Calculated properties

Calculations on Be8SiC5 (P-4m2) with DFT (r2SCAN) yield a mean atomic volume of 7 Å^3/atom. Calculations on ZrMo2O7 (P-1) with r2SCAN+rVV10 yield a crystal density of 5.47 g cm⁻³, a decomposition energy (negative if stable) of 78 meV per atom, an energy of cohesion of 6.35 eV/atom and a DOS at the Fermi level of 0.11 per eV per atom. Calculations on AgGaSiO5 (P2) with DFT (r2SCAN) yield a mean atomic volume of 16 Å^3/atom. Calculations on Cu4FeGaRh4O11 (P3m1) with r2SCAN+U (remark: the magnetic order is undecided) yield a maximum local magnetic moment of 3.62 μ_B and a μ_0M_s of 0.00 T. With r2SCAN+rVV10, we obtain for LiInSe2 (R-3m) a net magnetic moment μ of 0.0 μB/atom. With r2SCAN+rVV10, we obtain for Cs3SmSb2 (Ibam) (remark: 4f levels left out) a theoretical bandgap of 1.1 eV. Calculations on InVTe3 (C2/c) with r2SCAN+rVV10 (remark: the magnetic order is undecided) yield a maximum local magnetic moment of 2.17 μ_B, a μ_0M_s of 0.16 T, a magnitude of the spin polarisation of the Fermi-level density of states of 69 % and an energy change from FM to the most stable non-FM ordering of 3 meV per magnetic atom. With DFT (r2SCAN), we obtain for ZnHfRuO6 (P4_2nm) (remark: the magnetic order is undecided) a net magnetic moment μ of 0.0 μB/atom. With DFT (r2SCAN), we obtain for the (001) facet of Ta19Ir18Cu3 (P4/mmm) an electron work function of 4.2 eV. With the study of a magnetic slab (r2SCAN), we obtain for Sr2NiO4 (I4/mmm) (face: (0 0 1)) an excess magnetic moment of the highest-moment element at the surface relative to the bulk of -0.08 μ_B. Calculations on the (100) facet of Ti12Cr12C5 (F-43m) with DFT (r2SCAN) yield a surface energy of 2.4 J/m^2. With DFT (r2SCAN), we obtain for Pd2AuGaO5 (P-1) a crystal density of 7.97 g cm⁻³, a decomposition energy (negative if stable) of 101 meV per atom and an energy of cohesion of 3.98 eV/atom. Calculations on In2SnS5 (P-1) with r2SCAN+rVV10 yield a crystal density of 4.41 g cm⁻³ and an energy of cohesion of 3.62 eV/atom. Calculations on Ga2TaSe5 (P1) with r2SCAN+rVV10 (remark: the magnetic order is undecided) yield a maximum local magnetic moment of 0.29 μ_B, a μ_0M_s of 0.00 T, a magnitude of the spin polarisation of the Fermi-level density of states of 0.00 % and an energy change from FM to the most stable non-FM ordering of -2 meV per magnetic atom. Calculations on ZnAuF3 (Pmmm) with DFT (r2SCAN) yield a mean atomic volume of 16 Å^3/atom. With DFT (r2SCAN), we obtain for Cr6Pt (R-3) a mean atomic volume of 14 Å^3/atom. Calculations on Gd2NbO5 (Pnma) with DFT (r2SCAN) (remark: the magnetic order is undecided) yield a maximum local magnetic moment of 6.88 μ_B, a μ_0M_s of 0.00 T and an energy change from FM to the most stable non-FM ordering of -3 meV per magnetic atom. Calculations on SbAsS3 (Pnma) with r2SCAN+rVV10 yield a crystal density of 4.11 g cm⁻³, a decomposition energy (negative if stable) of 36 meV per atom and an energy of cohesion of 3.23 eV/atom. Measurements on SbAsS3 (getchellite, P21/c) find a density of 3.92 g/cm³. Calculations on K2LiAs3O9 (Pn-3) with DFT (r2SCAN) yield a mean atomic volume of 12 Å^3/atom. With DFT (r2SCAN), we obtain for MnCu (P4/nmm) an enthalpy of formation of -0.1 eV/atom. With derived from the RPA on the spins' coupling (on r2SCAN+U's orbitals), we obtain for (H3O)Fe(AsF6)2F (Pnma) an EFM − E_AFM for the lowest antiparallel configuration (RPA) of 15 meV per magnetic atom. With hybrid DFT (HSE06), we obtain for Co2MnO5(OH) (Pmn2_1) a theoretical smallest direct band-gap energy Eg,dir of 1.44 eV. Calculations on LaTi6O12 (C2/m) with hybrid DFT (HSE06) yield a net magnetic moment μ of 0.1 μB/atom. With r2SCAN+rVV10, we obtain for BiCu3O4 (I4/mmm) a crystal density of 7.43 g cm⁻³, a decomposition energy (negative if stable) of 141 meV per atom, an energy of cohesion of 4.08 eV/atom and a DOS at the Fermi level of 0.37 per eV per atom.